Computed values

formula, system, method, remark, result
amorphous HfO₂ surface bearing 6.7 OH groups per nm², "bis(cyclopentadienyl)dimethylhafnium adsorbed on a full inhibitor layer of (dimethylamino)trimethylsilane (bound by SiMe3(NMe2) + H* → SiC3H9* + C2H7N; 2.5 per nm²), less one molecule per cell,, A = 1.19 nm² per cell", transition-state theory on ωB97M-V//r2SCAN+rVV10, not checked against measurements; one patch of a glass that a learned potential made; with estimated vibrations, "Arrhenius activation energy of molecular desorption at 250 °C 1.13 eV; lg(k_des/s⁻¹), molecular desorption, T = 150 °C 4.3; lg(k_des/s⁻¹), molecular desorption, T = 250 °C 6.9; lg(k_des/s⁻¹), molecular desorption, T = 350 °C 8.6"
bare W(110) slab, "bis(ethylcyclopentadienyl)ruthenium adsorbed on a full inhibitor layer of (dimethylamino)trimethylsilane (bound by SiMe3(NMe2) → SiC5H14N* + ½ H2; 2.0 per nm²), less one molecule per cell,, A = 1.48 nm² per cell", transition-state theory on rev-vdW-DF2//r2SCAN+rVV10, not checked against measurements; with estimated vibrations, "Arrhenius activation energy of molecular desorption at 250 °C 1.41 eV; lg(k_des/s⁻¹), molecular desorption, T = 150 °C 1.9; lg(k_des/s⁻¹), molecular desorption, T = 250 °C 5.1; lg(k_des/s⁻¹), molecular desorption, T = 350 °C 7.3"
amorphous SiO2 with 4.1 OH per nm², "(benzene)(1,3-cyclohexadiene)ruthenium adsorbed on a full inhibitor layer of bis(dimethylamino)dimethylsilane (bound by SiMe2(NMe2)2 + H* → SiC4H12N* + C2H7N; 2.1 per nm²), 1.45 nm² cell", transition-state theory on rev-vdW-DF2//r2SCAN+rVV10, not checked against measurements; one patch of a glass that a learned potential made; the slab has a lower form; with estimated vibrations, "Arrhenius activation energy of molecular desorption at 250 °C 0.58 eV; lg(k_des/s⁻¹), molecular desorption, T = 150 °C 11.0; lg(k_des/s⁻¹), molecular desorption, T = 250 °C 12.3"
amorphous Si₃N₄ with surface densities of 4.3 NH₂ and 4.3 NH per nm², "tetrakis(tert-butoxo)hafnium adsorbed, A = 2.33 nm² per cell", transition-state theory on ωB97M-V//r2SCAN+rVV10, not checked against measurements; one patch of a glass that a learned potential made; the slab has a lower form, "Arrhenius activation energy of molecular desorption at 250 °C 1.60 eV; lg(k_des/s⁻¹), molecular desorption, T = 150 °C 5.0; lg(k_des/s⁻¹), molecular desorption, T = 250 °C 8.6; lg(k_des/s⁻¹), molecular desorption, T = 350 °C 11.1; lg(k_des/s⁻¹), molecular desorption, T = 450 °C 12.9"
bare Ru(0001) slab, "trimethylaluminium adsorbed on a full inhibitor layer of acetic acid (bound by AcOH → C2H3O2* + ½ H2; 7.6 per nm²), less one molecule per cell,, A = 1.57 nm² per cell", transition-state theory on r2SCAN+rVV10, "not checked against measurements; the inhibitors move aside, over an unknown barrier; with estimated vibrations", "Arrhenius activation energy of molecular desorption at 250 °C 0.72 eV; lg(A/s⁻¹) for desorption of the undissociated molecule, T = 250 °C 18.5; lg(k_des/s⁻¹), molecular desorption, T = 150 °C 9.9; lg(k_des/s⁻¹), molecular desorption, T = 250 °C 11.6; lg(k_des/s⁻¹), molecular desorption, T = 350 °C 12.7"
amorphous Al₂O₃ surface bearing 7.2 OH groups per nm², "Mo(CO)6 adsorbed on a full inhibitor layer of butylamine (bound by BuNH2 + OH* → C4H10N* + H2O; 3.6 per nm²), less one molecule per cell,, A = 1.11 nm² per cell", transition-state theory on r2SCAN+rVV10, not checked against measurements; one patch of a glass that a learned potential made; the slab has a lower form; with estimated vibrations, "Arrhenius activation energy of molecular desorption at 250 °C 0.55 eV; lg(A/s⁻¹) for desorption of the undissociated molecule, T = 250 °C 16.4; lg(k_des/s⁻¹), molecular desorption, T = 150 °C 9.8; lg(k_des/s⁻¹), molecular desorption, T = 250 °C 11.1; lg(k_des/s⁻¹), molecular desorption, T = 350 °C 11.9"